Simulation summary

- hexagonal Al$_3$In$_2$RhLa$_3$ (P$\bar{6}$2m, no. 189): r2SCAN meta-GGA distance between nearest aluminum atoms 2.77 angstrom, distance between the nearest rhodium and aluminum atoms 2.83 angstrom, distance between the nearest lanthanum and rhodium atoms 2.90 angstrom, distance between the nearest indium and aluminum atoms 3.01 angstrom
- rhombohedral TlLi$_2$SbBr$_6$ (R$\bar{3}$, no. 148): r2SCAN+rVV10 distance between the nearest lithium and bromine atoms 2.70 angstrom, distance between the nearest antimony and bromine atoms 2.81 angstrom, distance between the nearest thallium and bromine atoms 3.28 angstrom
- spinel Zr$_3$N$_4$: r2SCAN meta-GGA distance between the nearest zirconium and nitrogen atoms 2.10 angstrom
- AlTa4S8 (F-43m): r2SCAN meta-GGA distance between the nearest aluminum and sulfur atoms 2.29 angstrom, distance between the nearest tantalum and sulfur atoms 2.40 angstrom
- trigonal Pt$_2$AgS$_3$ (P$\bar{3}$m1, no. 164): r2SCAN meta-GGA distance between the nearest platinum and sulfur atoms 2.33 angstrom, distance between the nearest silver and platinum atoms 2.82 angstrom
- Bi4HgS7 (Cm): r2SCAN+rVV10 distance between the nearest mercury and sulfur atoms 2.39 angstrom, distance between the nearest bismuth and sulfur atoms 2.62 angstrom
- orthorhombic Au$_2$Ag$_3$Sr$_8$ (Cmmm, no. 65): r2SCAN meta-GGA distance between the nearest strontium and gold atoms 3.31 angstrom, distance between the nearest strontium and silver atoms 3.33 angstrom
- monoclinic V$_2$NaRb$_3$Cl$_9$ (C2/m, no. 12): r2SCAN+U+rVV10 distance between the nearest vanadium and chlorine atoms 2.37 angstrom, distance between the nearest sodium and chlorine atoms 2.65 angstrom, distance between the nearest rubidium and chlorine atoms 3.50 angstrom
- monoclinic Ga$_{12}$Zn$_2$Ag$_5$ (C2/m, no. 12): r2SCAN meta-GGA distance between the nearest zinc and gallium atoms 2.61 angstrom, distance between the nearest silver and gallium atoms 2.64 angstrom
- tetragonal AlIrCaSi$_2$ (I$\bar{4}$m2, no. 119): r2SCAN meta-GGA distance between nearest silicon atoms 2.40 angstrom, distance between the nearest aluminum and silicon atoms 2.47 angstrom, distance between the nearest iridium and silicon atoms 2.47 angstrom, distance between the nearest calcium and silicon atoms 3.06 angstrom
- monoclinic WF$_5$ (C2/c, no. 15): r2SCAN+U+rVV10 distance between the nearest tungsten and fluorine atoms 1.86 angstrom
- orthorhombic GaNi$_2$ScCa (Imm2, no. 44): r2SCAN meta-GGA distance between the nearest nickel and gallium atoms 2.43 angstrom, distance between the nearest calcium and nickel atoms 2.79 angstrom, distance between the nearest scandium and nickel atoms 2.80 angstrom
- triclinic Fe$_2$Ti$_3$SnP$_6$O$_{24}$ (P1, no. 1): r2SCAN+U distance between the nearest phosphorus and oxygen atoms 1.50 angstrom, distance between the nearest titanium and oxygen atoms 1.89 angstrom, distance between the nearest tin and oxygen atoms 1.99 angstrom, distance between the nearest iron and oxygen atoms 2.11 angstrom
- orthorhombic BiEuSr$_2$Na$_3$P$_2$ (Amm2, no. 38): r2SCAN+rVV10 distance between the nearest sodium and phosphorus atoms 2.92 angstrom, distance between the nearest sodium and bismuth atoms 3.05 angstrom, distance between the nearest europium and phosphorus atoms 3.24 angstrom, distance between the nearest strontium and phosphorus atoms 3.27 angstrom
- monoclinic C$_{10}$H$_{10}$CdCl$_2$N$_2$S$_2$ (C2/c, no. 15): r2SCAN+rVV10 distance between the nearest nitrogen and hydrogen atoms 1.03 angstrom, distance between the nearest hydrogen and carbon atoms 1.08 angstrom, distance between the nearest nitrogen and carbon atoms 1.35 angstrom, distance between the nearest carbon and sulfur atoms 1.72 angstrom, distance between the nearest hydrogen and chlorine atoms 2.12 angstrom, distance between the nearest cadmium and chlorine atoms 2.49 angstrom
- monoclinic PuLiK$_2$Br$_6$ (P2$_1$/c, no. 14): r2SCAN+U distance between the nearest lithium and bromine atoms 2.75 angstrom, distance between the nearest plutonium and bromine atoms 2.87 angstrom, distance between the nearest potassium and bromine atoms 3.31 angstrom